formula	space group	theory	Θ_D [K]	lab value
chalcopyrite CdSnAs2	I-42d	B3LYP	229	Debye temperature = 234.4 K (T to 0 K)